- rhombohedral La4RhAg2In (R-3m), +1% (0001) biaxial strain: DFT (r2SCAN) average DOS within approximately ±0.2 eV of the Fermi level 0.683 states/eV per atom, strain-induced change in total energy 1.520 meV per atom, average in-plane stress (σxx + σyy)/2 (tensile > 0) 0.910 GPa
- monoclinic CoTi2S4 (C2/m), under an applied pressure of 2 GPa: DFT (r2SCAN) average DOS within approximately ±0.2 eV of the Fermi level 0.544 states/eV per atom